1. CsSrBi (P4/nmm), (101) slab, film thickness 9.6 Å: LDA (remark: doubtful: it includes the strain energy of another functional's geometry) surface energy γ 0.34 J m-2
2. Sn$_2$BiSbSe$_5$ (Cm), (010) slab, film thickness 11.7 Å: r2SCAN surface energy γ 0.10 J m-2